Relaxed structures from a DFT study of interstitial H near the interface of SiO2 on the polar faces of 4H-SiC (model 3)

They can include metastable forms and reference structures, such as a clean host or a free molecule. Learned potentials proposed many of the starting structures, and made any amorphous part.

A periodic cell (C91H9O62Si119, charge -1), relaxed in r2SCAN:
281
Lattice="11.0972 0 0 -0.4268 11.089 0 -0.2774 0.1456 26.3739" pbc="T T T"
C 4.124 4.485 0.581
C 3.276 7.475 0.574
C 0.039 0.05 0.736
C 8.034 0.785 0.663
C 5.032 1.523 0.686
C 1.959 2.179 0.742
C 10.131 3.009 0.721
C 7.143 3.766 0.663
C 1.155 5.216 0.732
C 6.313 6.706 0.748
C 5.508 9.642 0.665
C 9.299 5.963 0.789
C 0.333 8.17 0.779
C 8.509 8.982 0.812
C 2.415 10.407 0.827
Si 3.717 2.75 1.217
Si 2.872 5.73 1.242
Si 9.772 1.258 1.26
Si 6.742 2.027 1.29
Si 0.728 3.494 1.323
Si 8.85 4.239 1.312
Si 5.848 4.976 1.28
Si 8.029 7.202 1.329
Si 5.011 7.937 1.283
Si 4.191 10.881 1.265
Si -0.103 6.453 1.354
Si 2.033 8.651 1.354
Si 10.229 9.444 1.392
Si 7.172 10.183 1.357
Si 1.624 0.539 1.605
C 9.731 1.274 3.192
C 6.728 2.021 3.187
C 3.723 2.758 3.154
C 0.748 3.496 3.22
C 8.856 4.234 3.209
C 5.859 4.978 3.18
C 2.886 5.726 3.165
C -0.096 6.457 3.242
C 8.017 7.215 3.22
C 5.01 7.938 3.187
C 2.041 8.663 3.248
C 7.165 10.162 3.233
C 4.169 10.886 3.188
C 10.178 9.423 3.274
C 1.615 0.54 3.399
Si 6.301 0.297 3.837
Si 8.44 2.507 3.826
Si 5.437 3.254 3.806
Si 2.46 3.999 3.816
Si 7.576 5.473 3.825
Si 4.584 6.212 3.817
Si 6.723 8.43 3.837
Si 3.744 9.166 3.848
Si 3.345 1.046 3.873
Si 0.312 1.79 3.896
Si 10.567 4.734 3.851
Si 1.613 6.941 3.858
Si 9.727 7.694 3.868
Si 0.769 9.883 3.934
Si 8.88 10.65 3.862
C 6.301 0.294 5.734
C 8.438 2.511 5.729
C 5.443 3.255 5.711
C 2.463 3.999 5.725
C 10.574 4.739 5.748
C 7.578 5.475 5.726
C 4.588 6.216 5.72
C 6.722 8.427 5.736
C 3.741 9.173 5.749
C 3.33 1.044 5.764
C 0.322 1.787 5.779
C 1.613 6.95 5.756
C 9.721 7.694 5.763
C 0.762 9.9 5.811
C 8.87 10.646 5.758
Si 6.724 2.022 6.344
Si 5.866 4.984 6.343
Si 1.612 0.552 6.4
Si 9.714 1.284 6.379
Si 3.743 2.773 6.363
Si 0.759 3.514 6.38
Si 8.864 4.243 6.351
Si 2.889 5.72 6.37
Si -0.094 6.464 6.384
Si 8.008 7.2 6.363
Si 5.015 7.935 6.366
Si 2.042 8.669 6.405
Si 10.144 9.414 6.408
Si 7.157 10.148 6.366
Si 4.172 10.894 6.378
C 6.721 2.02 8.228
C 3.734 2.773 8.247
C 8.872 4.25 8.235
C 5.863 4.987 8.232
C 8.014 7.204 8.249
C 1.606 0.555 8.296
C 9.717 1.281 8.257
C 0.763 3.515 8.272
C 2.884 5.725 8.264
C -0.089 6.476 8.277
C 5.01 7.935 8.257
C 2.036 8.676 8.297
C 10.145 9.421 8.301
C 7.157 10.141 8.255
C 4.163 10.893 8.262
Si 7.156 3.755 8.834
Si 10.99 0.059 8.933
Si 8.008 0.783 8.863
Si 5.004 1.538 8.872
Si 2.042 2.284 8.921
Si 10.147 3.005 8.875
Si 4.153 4.49 8.889
Si 1.182 5.241 8.914
Si 9.299 5.982 8.883
Si 6.308 6.714 8.869
Si 3.307 7.44 8.924
Si 0.33 8.198 8.948
Si 8.443 8.917 8.923
Si 5.445 9.659 8.887
Si 2.459 10.404 8.919
C 8.001 0.774 10.735
C 7.159 3.759 10.696
C 6.315 6.719 10.748
C -0.115 0.069 10.845
C 4.993 1.54 10.756
C 2.043 2.292 10.83
C 10.146 2.997 10.753
C 4.144 4.491 10.784
C 1.175 5.247 10.815
C 9.316 5.989 10.769
C 3.297 7.438 10.835
C 8.453 8.91 10.839
C 5.441 9.656 10.772
C 2.454 10.411 10.814
C 0.334 8.215 10.87
Si 6.72 2.027 11.287
Si 8.877 4.251 11.313
Si 5.873 4.989 11.311
Si 9.665 1.298 11.432
Si 0.737 3.52 11.417
Si 8.02 7.164 11.446
Si 5.022 7.925 11.398
Si 7.152 10.144 11.398
Si 4.17 10.899 11.4
Si 1.606 0.563 11.451
Si 3.759 2.781 11.478
Si 2.872 5.707 11.484
Si -0.088 6.483 11.473
Si 2.047 8.703 11.501
Si 10.147 9.444 11.528
C 6.714 2.01 13.095
C 8.9 4.264 13.131
C 5.855 4.996 13.124
C 1.605 0.598 13.334
C 0.706 3.528 13.294
C 5.026 7.896 13.269
C 7.137 10.124 13.273
C 4.19 10.899 13.282
C 9.61 1.31 13.354
C 2.868 5.686 13.444
C -0.064 6.496 13.392
C 8.023 7.122 13.374
C 2.078 8.735 13.432
C 3.789 2.787 13.463
C 10.151 9.472 13.492
Si 6.323 0.35 13.788
Si 0.237 1.805 13.85
Si 8.281 2.666 13.866
Si 5.646 3.312 13.899
Si 10.506 4.766 13.893
Si 7.533 5.274 13.89
Si 4.638 6.153 13.874
Si 6.735 8.367 13.862
Si 3.358 1.028 13.95
Si 1.654 7.008 14.047
Si 9.713 7.693 14.029
Si 3.851 9.178 13.969
Si 8.773 10.677 14.018
Si 2.384 3.924 14.053
Si 0.805 10.005 14.092
C 7.161 3.74 15.114
O 6.455 0.598 15.398
O 0.081 1.875 15.458
O 10.176 4.82 15.514
O 4.902 5.967 15.475
H 9.699 7.657 15.511
O 6.69 8.276 15.485
O 3.419 0.824 15.57
O 4.218 9.184 15.595
O 8.449 10.712 15.648
O 2.035 3.643 15.676
O 1.79 7.215 15.675
O 1.009 10.253 15.732
H 7.159 3.735 16.2
Si 1.002 2.654 16.532
Si 5.531 8.784 16.508
Si 7.107 11.151 16.485
Si 2.394 0.164 16.65
Si 10.49 4.876 17.104
Si 4.733 6.067 17.079
Si 1.886 6.718 17.222
O 1.696 1.464 17.345
O 6.288 9.987 17.281
O 3.191 5.809 17.421
O 0.584 5.859 17.447
O 7.919 1.238 17.5
O -0.021 3.425 17.512
O 5.153 7.581 17.509
O 5.6 4.958 17.826
O 2.642 10.529 17.901
O 9.302 5.473 18.026
O 1.891 7.774 18.435
Si 7.572 1.666 19.014
O 6.817 3.084 19.071
H 4.521 1.48 19.211
Si 5.638 4.186 19.267
O 10.56 7.554 19.397
Si 9.611 6.238 19.456
Si 2.47 10.55 19.539
O 6.74 0.488 19.746
O 4.234 3.614 19.741
Si 0.947 8.118 19.725
O 8.977 1.805 19.824
O 1.088 9.715 19.856
O 8.206 6.788 19.998
O 3.774 9.657 19.997
O 2.696 0.852 20.321
O 10.337 5.102 20.367
O 6.108 5.275 20.37
Si 3.868 2.09 20.46
O 5.889 7.938 20.523
Si 6.814 6.641 20.798
Si 4.756 8.971 21.081
O 1.394 7.493 21.163
Si 6.282 0.598 21.313
Si 9.028 1.741 21.435
O 5.052 1.583 21.541
O 2.949 2.928 21.689
O 5.547 10.174 21.842
Si 10.392 4.484 21.862
O 10.103 0.657 21.979
O 7.596 1.252 22.038
O 9.433 3.192 21.994
O 2.905 5.627 22.095
O 3.832 8.09 22.069
Si 2.518 7.18 22.287
O 0.758 4.163 22.407
O 7.192 6.494 22.379
Si 2.389 4.137 22.529
O 9.718 5.602 22.811
O 8.755 9.622 23.251
Si 8.313 6.028 23.433
Si 9.506 11.054 23.414
O 2.034 7.532 23.848
O -0.123 11.017 24.097
O 2.749 4.124 24.162
O 8.702 7.283 24.367
Si 8.075 8.741 24.423
O 9.047 0.807 24.47
O 7.795 4.922 24.472
O 6.468 8.617 24.529
O 5.311 4.125 24.603
O 7.185 2.435 24.67
O 3.966 9.093 24.684
O 5.959 11.108 24.672
O 4.105 6.382 24.763
Si 3.181 7.701 25.025
Si 3.922 4.788 25.062
Si 7.607 0.985 25.176
Si 6.79 3.887 25.174
Si 5.389 9.671 25.175
Si 0.823 0.391 25.541
O 1.359 1.965 25.698
O 8.544 9.455 25.793
O 1.747 10.548 25.778
H 4.761 1.653 25.961
H 9.885 3.18 25.996
H 0.824 5.353 26.006
H 6.054 6.853 26.026
H 9.054 6.123 26.074
H 0.052 8.325 26.055

A periodic cell (C91H9O62Si119, charge -1), relaxed in r2SCAN:
281
Lattice="11.0972 0 0 -0.4268 11.089 0 -0.2774 0.1456 26.3739" pbc="T T T"
C 4.119 4.503 0.6
C 3.271 7.49 0.577
C 0.034 0.059 0.735
C 8.03 0.796 0.66
C 5.026 1.532 0.689
C 1.956 2.19 0.742
C 10.127 3.018 0.719
C 7.13 3.771 0.668
C 1.152 5.227 0.735
C 6.31 6.715 0.75
C 5.506 9.652 0.666
C 9.295 5.972 0.781
C 0.33 8.178 0.78
C 8.508 8.989 0.809
C 2.41 10.416 0.826
Si 3.713 2.758 1.228
Si 9.769 1.269 1.265
Si 6.735 2.033 1.3
Si 0.723 3.503 1.327
Si 8.845 4.248 1.311
Si 5.846 4.987 1.297
Si 2.863 5.746 1.258
Si 8.027 7.21 1.333
Si 5.01 7.947 1.29
Si 4.185 10.89 1.271
Si -0.108 6.461 1.358
Si 2.027 8.662 1.362
Si 10.227 9.452 1.396
Si 7.172 10.191 1.358
Si 1.621 0.549 1.607
C 9.728 1.279 3.19
C 6.726 2.025 3.189
C 3.721 2.764 3.156
C 0.746 3.502 3.22
C 8.853 4.24 3.205
C 5.857 4.984 3.186
C 2.883 5.734 3.17
C -0.099 6.462 3.241
C 8.015 7.22 3.219
C 5.008 7.944 3.188
C 2.038 8.669 3.25
C 7.164 10.167 3.23
C 4.167 10.891 3.187
C 10.176 9.429 3.273
C 1.613 0.546 3.398
Si 6.3 0.301 3.842
Si 8.438 2.512 3.831
Si 5.436 3.259 3.814
Si 2.458 4.004 3.822
Si 7.575 5.478 3.831
Si 4.583 6.219 3.826
Si 6.722 8.435 3.842
Si 3.343 1.05 3.878
Si 0.31 1.795 3.9
Si 10.564 4.739 3.854
Si 1.609 6.947 3.866
Si 9.725 7.699 3.872
Si 3.742 9.171 3.854
Si 0.767 9.889 3.938
Si 8.878 10.656 3.866
C 6.302 0.295 5.734
C 8.437 2.513 5.728
C 5.443 3.257 5.713
C 2.464 4.001 5.726
C 10.572 4.74 5.747
C 7.578 5.476 5.726
C 4.588 6.218 5.723
C 6.723 8.429 5.734
C 3.742 9.174 5.749
C 3.331 1.046 5.764
C 0.322 1.788 5.778
C 1.612 6.952 5.757
C 9.72 7.696 5.761
C 0.763 9.902 5.809
C 8.87 10.649 5.756
Si 1.613 0.553 6.404
Si 9.714 1.285 6.383
Si 6.725 2.023 6.351
Si 3.744 2.774 6.37
Si 0.759 3.514 6.383
Si 8.863 4.244 6.357
Si 5.867 4.984 6.351
Si 2.889 5.722 6.375
Si -0.096 6.465 6.388
Si 8.008 7.201 6.367
Si 5.016 7.937 6.371
Si 2.043 8.671 6.409
Si 10.145 9.416 6.41
Si 7.158 10.149 6.371
Si 4.174 10.895 6.383
C 6.723 2.017 8.23
C 3.738 2.771 8.249
C 8.871 4.248 8.236
C 5.866 4.984 8.235
C 8.015 7.201 8.247
C 1.61 0.553 8.294
C 9.719 1.28 8.254
C 0.765 3.513 8.268
C 2.886 5.723 8.262
C -0.09 6.473 8.274
C 5.014 7.932 8.257
C 2.039 8.675 8.295
C 10.148 9.419 8.295
C 7.16 10.139 8.254
C 4.167 10.891 8.262
Si 7.157 3.748 8.846
Si 10.993 0.057 8.932
Si 8.01 0.781 8.869
Si 5.008 1.534 8.883
Si 2.044 2.282 8.922
Si 10.149 3.004 8.877
Si 4.156 4.488 8.893
Si 1.183 5.239 8.914
Si 9.298 5.979 8.889
Si 6.311 6.711 8.876
Si 3.311 7.438 8.926
Si 0.332 8.195 8.944
Si 8.446 8.913 8.923
Si 5.448 9.656 8.892
Si 2.464 10.402 8.925
C 8.005 0.767 10.736
C 10.151 2.996 10.749
C 7.161 3.745 10.708
C -0.109 0.065 10.835
C 4.999 1.532 10.764
C 2.048 2.289 10.826
C 4.148 4.488 10.783
C 1.177 5.243 10.809
C 9.313 5.983 10.773
C 6.319 6.712 10.751
C 3.303 7.432 10.831
C 8.46 8.9 10.827
C 5.447 9.648 10.771
C 2.465 10.407 10.816
C 0.338 8.207 10.854
Si 6.724 2.008 11.318
Si 8.879 4.243 11.323
Si 5.878 4.981 11.32
Si 1.611 0.559 11.445
Si 9.67 1.295 11.429
Si 0.741 3.517 11.415
Si 5.028 7.919 11.405
Si 7.161 10.133 11.399
Si 4.186 10.889 11.422
Si 3.765 2.778 11.479
Si 2.874 5.703 11.48
Si -0.088 6.479 11.466
Si 8.02 7.164 11.459
Si 2.048 8.695 11.491
Si 10.153 9.436 11.516
C 6.717 1.979 13.128
C 8.903 4.253 13.141
C 5.859 4.985 13.131
C 7.16 10.099 13.245
C 1.615 0.594 13.323
C 9.623 1.31 13.332
C 0.712 3.525 13.291
C 5.029 7.884 13.274
C 4.212 10.882 13.304
C 2.865 5.681 13.434
C -0.068 6.49 13.38
C 8.018 7.121 13.396
C 2.07 8.72 13.412
C 3.795 2.784 13.452
C 10.164 9.463 13.457
Si 0.24 1.799 13.839
Si 6.374 0.301 13.877
Si 3.377 1.022 13.928
Si 8.285 2.644 13.882
Si 5.659 3.295 13.908
Si 10.51 4.763 13.887
Si 7.537 5.268 13.9
Si 4.636 6.141 13.871
Si 6.733 8.381 13.886
Si 2.391 3.918 14.044
Si 1.643 6.999 14.03
Si 9.717 7.699 14.022
Si 3.833 9.157 13.963
Si 8.785 10.672 14.003
Si 0.804 9.996 14.061
C 7.172 3.74 15.122
O 6.616 0.407 15.448
O 0.091 1.886 15.449
O 10.209 4.835 15.518
O 4.845 5.91 15.478
H 9.723 7.673 15.505
O 6.631 8.342 15.511
O 3.422 0.863 15.552
O 4.095 9.09 15.594
O 8.556 10.713 15.6
O 2.05 3.648 15.677
O 1.742 7.191 15.668
O 1.02 10.247 15.704
H 7.178 3.705 16.206
Si 1.012 2.656 16.521
Si 5.433 8.81 16.527
Si 2.395 0.172 16.592
Si 7.3 10.981 16.742
Si 10.498 4.886 17.106
Si 4.68 6.043 17.073
Si 1.845 6.756 17.224
O 1.698 1.452 17.337
O 7.669 1.452 17.387
O 6 10.028 17.357
O 0.01 3.443 17.518
O 3.138 5.839 17.472
O 0.552 5.9 17.513
O 5.129 7.534 17.5
O 5.488 4.871 17.821
H 8.204 10.422 17.811
O 2.7 10.533 17.819
O 9.301 5.483 18.028
O 1.823 7.855 18.414
Si 7.54 1.745 18.933
O 7.024 3.27 19.188
Si 5.682 4.155 19.256
Si 9.613 6.265 19.442
O 10.499 7.642 19.44
Si 2.566 10.544 19.428
O 6.482 0.749 19.695
O 8.955 1.621 19.745
O 4.417 3.219 19.656
Si 0.902 8.224 19.71
O 1.143 9.834 19.84
O 3.808 9.627 19.934
O 8.163 6.649 20.027
O 3.055 0.948 20.077
O 10.422 5.171 20.351
O 5.873 5.312 20.372
O 5.917 7.951 20.513
Si 3.825 2.198 20.775
Si 6.749 6.599 20.792
Si 4.779 8.973 21.04
O 1.37 7.628 21.161
Si 6.259 0.646 21.297
Si 9.033 1.69 21.345
O 5.01 1.59 21.702
O 2.877 3.041 21.777
O 9.421 3.175 21.819
Si 10.339 4.493 21.811
O 5.546 10.21 21.77
O 10.112 0.659 21.972
O 7.599 1.245 21.988
O 3.838 8.122 22.043
O 2.796 5.698 22.095
Si 2.483 7.28 22.282
O 7.081 6.432 22.379
O 0.672 4.173 22.47
Si 2.275 4.263 22.632
O 9.606 5.56 22.76
O 8.747 9.643 23.249
Si 8.233 6.017 23.42
Si 9.498 11.073 23.416
O 2.026 7.601 23.848
O -0.129 11.042 24.095
O 2.688 4.205 24.219
O 8.672 7.287 24.306
Si 8.066 8.751 24.414
O 9.032 0.835 24.456
O 7.738 4.94 24.494
O 6.458 8.633 24.52
O 5.263 4.117 24.608
O 7.156 2.445 24.658
O 3.964 9.119 24.68
O 5.956 11.119 24.664
O 4.088 6.41 24.756
Si 3.173 7.736 25.038
Si 3.91 4.828 25.105
Si 7.596 1.002 25.178
Si 6.75 3.886 25.189
Si 5.387 9.686 25.184
Si 0.816 0.4 25.548
O 1.361 1.973 25.695
O 8.549 9.445 25.786
O 1.74 10.553 25.774
H 4.755 1.661 25.964
H 9.884 3.187 25.994
H 0.822 5.365 26.01
H 6.051 6.858 26.029
H 9.052 6.132 26.066
H 0.052 8.334 26.056

A periodic cell (C91H9O62Si119, charge -1), relaxed in r2SCAN:
281
Lattice="11.0972 0 0 -0.4268 11.089 0 -0.2774 0.1456 26.3739" pbc="T T T"
C 4.117 4.495 0.597
C 3.276 7.481 0.569
C 0.036 0.053 0.724
C 8.031 0.792 0.655
C 5.027 1.526 0.684
C 1.957 2.183 0.736
C 10.128 3.013 0.711
C 7.127 3.766 0.665
C 1.154 5.22 0.73
C 6.311 6.708 0.743
C 5.507 9.646 0.658
C 9.297 5.966 0.772
C 0.332 8.17 0.772
C 8.51 8.982 0.801
C 2.409 10.409 0.811
Si 3.714 2.752 1.22
Si 9.77 1.262 1.252
Si 6.737 2.027 1.292
Si 0.725 3.497 1.318
Si 8.844 4.241 1.299
Si 5.845 4.981 1.289
Si 2.866 5.739 1.25
Si -0.106 6.454 1.348
Si 8.029 7.204 1.322
Si 5.013 7.942 1.279
Si 2.03 8.655 1.348
Si 7.173 10.186 1.345
Si 4.187 10.882 1.258
Si 10.229 9.446 1.383
Si 1.621 0.54 1.593
C 9.734 1.272 3.183
C 6.73 2.018 3.184
C 3.726 2.756 3.152
C 0.751 3.494 3.214
C 8.858 4.233 3.198
C 5.861 4.977 3.182
C 2.888 5.727 3.165
C -0.094 6.455 3.235
C 8.021 7.212 3.212
C 5.014 7.937 3.181
C 2.044 8.662 3.241
C 7.17 10.159 3.222
C 4.171 10.883 3.179
C 10.182 9.422 3.265
C 1.618 0.538 3.388
Si 6.305 0.293 3.831
Si 8.444 2.504 3.82
Si 5.441 3.251 3.805
Si 2.463 3.996 3.814
Si 10.569 4.731 3.844
Si 7.581 5.471 3.821
Si 4.588 6.212 3.817
Si 6.728 8.428 3.831
Si 3.748 9.164 3.843
Si 3.348 1.042 3.868
Si 0.316 1.787 3.889
Si 1.615 6.94 3.855
Si 9.731 7.692 3.862
Si 0.773 9.881 3.927
Si 8.884 10.648 3.855
C 6.31 0.286 5.727
C 8.446 2.504 5.722
C 5.452 3.248 5.708
C 2.472 3.992 5.72
C 10.582 4.731 5.741
C 7.588 5.467 5.72
C 4.596 6.209 5.717
C 6.731 8.42 5.728
C 3.75 9.165 5.742
C 3.339 1.037 5.757
C 0.331 1.779 5.772
C 1.621 6.943 5.751
C 9.729 7.687 5.755
C 0.771 9.893 5.803
C 8.879 10.639 5.75
Si 6.734 2.013 6.34
Si 8.874 4.234 6.347
Si 5.876 4.976 6.34
Si 1.622 0.544 6.395
Si 9.724 1.276 6.373
Si 3.752 2.765 6.36
Si 0.768 3.505 6.375
Si 2.898 5.713 6.366
Si -0.085 6.456 6.378
Si 8.018 7.192 6.357
Si 5.025 7.928 6.361
Si 2.052 8.662 6.4
Si 10.154 9.407 6.401
Si 7.167 10.14 6.36
Si 4.182 10.885 6.373
C 9.731 1.269 8.249
C 6.735 2.007 8.223
C 3.749 2.761 8.243
C 8.886 4.236 8.229
C 5.878 4.974 8.227
C 8.028 7.191 8.242
C 7.171 10.129 8.248
C 1.621 0.543 8.289
C 0.776 3.502 8.265
C 2.898 5.713 8.258
C -0.075 6.463 8.269
C 5.025 7.922 8.251
C 2.051 8.664 8.29
C 10.161 9.408 8.292
C 4.178 10.88 8.256
Si 7.171 3.741 8.832
Si 8.024 0.77 8.859
Si 5.019 1.524 8.869
Si 2.056 2.271 8.915
Si 10.161 2.991 8.871
Si 4.168 4.478 8.885
Si 1.196 5.227 8.909
Si 9.315 5.967 8.877
Si 6.323 6.7 8.865
Si 3.323 7.427 8.919
Si 0.346 8.184 8.94
Si 8.459 8.903 8.915
Si 5.46 9.645 8.881
Si 2.475 10.391 8.915
Si -0.519 11.135 8.926
C 8.02 0.755 10.729
C 10.165 2.979 10.749
C 7.178 3.741 10.695
C 6.336 6.701 10.742
C 5.013 1.521 10.753
C 2.063 2.276 10.822
C 4.164 4.476 10.778
C 1.195 5.228 10.808
C 9.336 5.968 10.761
C 3.317 7.42 10.828
C 8.475 8.891 10.825
C 5.46 9.635 10.765
C 2.477 10.394 10.81
C -0.522 11.141 10.835
C 0.357 8.195 10.859
Si 6.74 2.007 11.288
Si 8.898 4.232 11.313
Si 5.893 4.972 11.311
Si 1.626 0.547 11.442
Si 9.684 1.278 11.429
Si 0.757 3.503 11.414
Si 8.043 7.145 11.436
Si 5.042 7.904 11.395
Si 7.173 10.122 11.388
Si 4.195 10.878 11.401
Si 3.779 2.766 11.471
Si 2.891 5.689 11.479
Si -0.067 6.465 11.465
Si 2.071 8.685 11.495
Si 10.171 9.423 11.512
C 6.738 1.985 13.095
C 8.926 4.241 13.133
C 5.878 4.975 13.126
C 1.631 0.579 13.322
C 0.729 3.507 13.29
C 5.05 7.867 13.266
C 7.165 10.092 13.254
C 4.223 10.874 13.285
C 9.634 1.283 13.351
C 3.813 2.771 13.447
C 2.887 5.666 13.436
C -0.039 6.475 13.383
C 8.052 7.098 13.357
C 2.108 8.712 13.428
C 10.185 9.445 13.465
Si 6.364 0.321 13.799
Si 0.26 1.783 13.846
Si 6.764 8.338 13.848
Si 3.388 1.013 13.925
Si 8.304 2.64 13.87
Si 5.673 3.288 13.897
Si 10.533 4.747 13.894
Si 7.559 5.253 13.889
Si 4.656 6.125 13.88
Si 2.408 3.903 14.047
Si 1.675 6.987 14.041
Si 9.739 7.673 14.014
Si 3.885 9.15 13.976
Si 8.805 10.635 13.998
Si 0.834 9.983 14.072
C 7.186 3.718 15.113
O 6.545 0.547 15.399
O 3.45 0.832 15.543
O 0.11 1.862 15.455
O 10.223 4.814 15.52
O 4.871 5.907 15.488
H 9.725 7.644 15.495
O 6.724 8.209 15.466
O 4.26 9.13 15.601
O 8.511 10.596 15.616
O 2.068 3.627 15.674
O 1.803 7.193 15.673
O 1.046 10.235 15.714
H 7.171 3.694 16.198
Si 1.031 2.638 16.53
Si 5.589 8.73 16.506
Si 7.206 11.095 16.496
Si 2.431 0.158 16.607
Si 10.526 4.874 17.113
Si 4.744 6.011 17.097
Si 1.887 6.751 17.235
O 1.728 1.438 17.336
O 6.348 9.927 17.27
O 8.149 1.096 17.515
O 0.029 3.427 17.519
O 0.606 5.869 17.482
O 3.198 5.868 17.497
O 5.243 7.509 17.508
O 5.534 4.823 17.823
O 2.746 10.522 17.826
H 6.061 1.908 17.9
O 9.336 5.491 18.022
O 1.83 7.853 18.413
Si 7.266 1.711 18.822
Si 5.713 4.149 19.303
O 7.078 3.316 19.397
O 10.51 7.633 19.426
Si 2.584 10.546 19.443
Si 9.614 6.258 19.455
O 8.748 1.58 19.746
O 4.409 3.263 19.719
Si 0.906 8.23 19.707
O 6.423 0.603 19.786
O 1.141 9.844 19.811
O 8.157 6.663 20.002
O 3.79 9.598 19.97
O 3.073 0.951 20.073
O 5.807 5.411 20.333
O 10.41 5.171 20.373
O 5.962 8.031 20.534
Si 3.827 2.203 20.801
Si 6.741 6.638 20.778
Si 4.767 8.971 21.093
O 1.367 7.649 21.162
Si 8.92 1.683 21.304
Si 6.219 0.617 21.374
O 4.983 1.6 21.758
O 2.83 3.007 21.793
O 9.34 3.167 21.804
Si 10.289 4.45 21.817
O 10.062 0.693 21.943
O 5.44 10.201 21.907
O 3.851 8.033 22.041
O 7.552 1.207 22.083
O 2.717 5.661 22.093
Si 2.465 7.249 22.28
O 7.082 6.446 22.361
O 0.616 4.112 22.491
Si 2.218 4.223 22.641
O 9.588 5.532 22.779
O 8.755 9.658 23.241
Si 8.217 6.025 23.413
Si 9.488 11.105 23.381
O 2.022 7.589 23.849
O -0.131 11.069 24.064
O 2.656 4.195 24.227
O 8.681 7.296 24.289
Si 8.081 8.762 24.4
O 9.047 0.827 24.477
O 7.679 4.987 24.506
O 6.473 8.643 24.519
O 5.236 4.069 24.612
O 7.187 2.461 24.659
O 4.088 6.388 24.748
O 3.971 9.104 24.672
O 5.948 11.132 24.674
Si 3.179 7.721 25.025
Si 3.892 4.807 25.095
Si 7.603 1.007 25.167
Si 6.734 3.887 25.183
Si 5.391 9.688 25.169
Si 0.812 0.4 25.524
O 1.363 1.97 25.691
O 8.567 9.437 25.783
O 1.734 10.549 25.761
H 4.758 1.657 25.959
H 9.886 3.18 25.986
H 0.826 5.358 26.004
H 6.056 6.851 26.022
H 0.053 8.326 26.048
H 9.053 6.131 26.056
